DFT results

Calculations on ordered W0.25Mo0.75N (space group P-3m1) with r2SCAN yield a phonon-limited basal-plane resistivity at 300 K of 13.07 μΩ·cm, a c-axis resistivity due to electron-phonon scattering at 300 K of 64.87 μΩ·cm, an e-ph coupling constant of 0.730 and a mean free path l_e of conduction electrons at 300 K of 4.801 nm. Calculations on Y4Rh4PbSi3 (space group I4mm) with r2SCAN+SOC yield a formation energy of -0.94 eV atom⁻¹. Calculations on orthorhombic SiSe2 (space group Ibam) with rev-vdW-DF2 yield a calculated energy band gap of 1.53 eV. As measured, SiSe2 (phase not stated) has a band gap of 2.4 eV. With LDA, we obtain for Sc3InO4Cl2Br2 (space group Fmm2) a formation energy of -2.80 eV atom⁻¹. Calculations on LuTi2Ga4 (space group I4/mmm) (+3.6% strain along [001], no Poisson relaxation) with HSE06 yield a calculated energy band gap of 0.00 eV. With PBEsol, we obtain for Mg2NaAlTe4 (space group I-42m) (at the lattice parameters of Mg2AgAlTe4) a frequency of the lowest Γ-point optical mode (negative values denote imaginary frequencies) of 18.94 cm-1, a relative permittivity ε_r (electronic contribution, averaged over directions) of 5.693, a polarization-averaged long-wavelength refractive index of 2.386 and an optical anisotropy Δn (n_e − n_o) of 0.073. Calculations on KHf2N3 (space group P-3m1) with PBEsol yield a conduction-band effective mass of 0.53 mₑ. With BEEF-vdW, we obtain for LiO2Cl (space group Cmcm) (at 3 GPa) a calculated energy band gap of 2.72 eV. Calculations on Rh5Cd (space group P4/mmm) with PET-OMAD-S (machine-learned potential) (remark: without LO-TO splitting) yield a maximum zone-center phonon frequency (no LO-TO splitting) of 237 cm-1. Calculations on CsBiIn2Br6 (space group R3) with PBEsol yield a conduction-band effective mass of 0.89 mₑ. Calculations on CrB-type YSi (space group Cmcm) (+3% isotropic strain within the (100) plane) with r2SCAN yield a largest Si–ligand distance in the first coordination shell of 2.563 Å and an ε_⊥ (normal to the (100) plane) of -1.814 %. With r2SCAN, we obtain for Li2TlBiO4 (space group I-42m) a calculated E_g (direct) of 2.068 eV. Calculations on CoMo (space group Pm-3m) with HSE06 (remark: not the ground state) yield a net spin moment of 1.25 μ_B/atom. Calculations on ordered Hf0.5Ti0.5Mn2 (space group F-43m) with mBEEF (remark: doubtful) yield a V/N of 13.2 Å³/atom. With PET-OMat-S (machine-learned potential), we obtain for LaNi3Cu2 (space group P6/mmm) (+2.4% biaxial strain in the (0001) plane, other dimensions held) a strain energy of 13.65 meV atom⁻¹ and an average in-plane stress (σ_xx + σ_yy)/2 (tensile > 0) of 5.851 GPa. With PBEsol, we obtain for CsRbLi2HfSe4 (space group P2) (remark: without LO-TO splitting) a maximum zone-center phonon frequency (no LO-TO splitting) of 400 cm-1. With PET-OMat-S (machine-learned potential), we obtain for MgMnCo4Au2N2 (space group I4/mmm) a V/N of 11.9 Å³/atom. Calculations on HfZrNi4B4 (space group Cmmm) (applied [001]–[010] shear of +3.6%) with r2SCAN yield a density of states N(E) averaged over approximately E_F ± 0.2 eV of 0.511 states/eV per atom, a strain energy of 7.110 meV atom⁻¹ and a τ of 6.311 GPa. With PET-MAD-S 1.6 (machine-learned potential), we obtain for K2NaLiSe2 (space group P-4m2) a formation energy of -1.35 eV atom⁻¹. With HSE06, we obtain for HfFe4Au (space group F-43m) a calculated energy band gap of 0.00 eV. Calculations on InLa2Zn3Al4 (space group P-4m2) with r2SCAN yield a calculated energy band gap of 0.00 eV. Calculations on half-Heusler TiCoSb (under uniaxial strain of -1% in the [110] direction) with HSE06 yield a calculated energy band gap of 1.36 eV. With PBEsol, we obtain for CsRb2TlCl6 (space group R3) a formation energy of -1.53 eV atom⁻¹. With PBEsol+DMFT, we obtain for Ti3Au (space group Cmcm) a largest paramagnetic-state d-shell local moment at long times of 0.194 μ_B, a maximum instantaneous local moment of a d shell of 1.692 μ_B and a ratio of the quasiparticle effective mass to the band mass of 1.213.